Calculated properties

| compound | space group | case | method | remark | result |
|---|---|---|---|---|---|
| VPd2Cu(110) surface | P4/mmm | 3.8 Å thick layer | PBEsol+SOC | - | density of states within about 0.2 eV of the Fermi energy 0.931 states/eV per atom; largest local magnetic moment (spin contribution) 1.705 μ_B; maximum magnitude of the site-projected orbital moment 0.010 μ_B |
| NiNb2S4Se2 | C2/m | isolated sheet, 2 ML | DFT (r2SCAN) | - | density of states within about 0.2 eV of the Fermi energy 0.178 states/eV per atom |
| Sc5Ru4Pt(101) surface | P4/mmm | 9.4 Å thick layer | DFT (r2SCAN) | - | density of states within about 0.2 eV of the Fermi energy 0.763 states/eV per atom |
| BaMgCu2(10-10) surface | P6_3/mmc | 7.8 Å thick layer | hybrid DFT (HSE06) | doubtful | density of states within about 0.2 eV of the Fermi energy 0.408 states/eV per atom |
| CaLaS2 | - | (110)-cut slab, t_film ≈ 12 Å, surface ∥ parent {100}_cubic, outermost Ca → Pb | DFT-PBEsol | - | density of states within about 0.2 eV of the Fermi energy 0.461 states/eV per atom |
| Ba2Rh(101) surface | P4_2/mnm | 7.7 Å thick layer | DFT-PBEsol | - | density of states within about 0.2 eV of the Fermi energy 0.951 states/eV per atom |
| Ti4Nb2Mo | - | (001) film, about 12 Å thick ({11-20} on the underlying hexagonal axes) | v2-sregTM | - | density of states within about 0.2 eV of the Fermi energy 1.418 states/eV per atom |
| UBi2 (uranium dibismuthide) | P4/nmm | (100) surface plane, 11.0 Å thick layer | EV93 | not the ground state | density of states within about 0.2 eV of the Fermi energy 1.600 states/eV per atom; spin polarization near EF 61.65 %; largest local magnetic moment (spin contribution) 2.489 μ_B |
| CaNbO3 | R3c | - | DFT-PBEsol | - | density of states within about 0.2 eV of the Fermi energy 0.332 states/eV per atom; Voigt–Reuss–Hill shear modulus 62.04 GPa; E_Hill 165.5 GPa; single-crystal elastic constant C11 295.5 GPa; single-crystal elastic constant C12 147.6 GPa; single-crystal elastic constant C13 138.1 GPa |
| Ca2Au2Cu | Immm | (100) surface, 8.4 Å film | AM05 | doubtful | density of states within about 0.2 eV of the Fermi energy 0.512 states/eV per atom |
| Ca2Cu2Ga(100) surface | Immm | 4.2 Å thick layer | DFT (r2SCAN) | - | density of states within about 0.2 eV of the Fermi energy 0.604 states/eV per atom |
| HfTa2C2(010) surface | Immm | 4.3 Å thick layer | DFT-PBEsol | - | density of states within about 0.2 eV of the Fermi energy 0.626 states/eV per atom |
| CaPt2AlSi | P4/nmm | - | optB88-vdW | - | density of states within about 0.2 eV of the Fermi energy 0.589 states/eV per atom |
| Au12Ge(001) surface | Im-3 | 3.8 Å thick layer | DFT (r2SCAN) | doubtful | density of states within about 0.2 eV of the Fermi energy 0.375 states/eV per atom |
| La5SiTe4(001) surface | I4/m | 12.7 Å thick layer | DFT-PBEsol | - | density of states within about 0.2 eV of the Fermi energy 0.528 states/eV per atom |
| Mg5Sc4 | I4/mmm | (100) surface, 9.4 Å film | hybrid DFT (HSE06) | - | density of states within about 0.2 eV of the Fermi energy 0.756 states/eV per atom |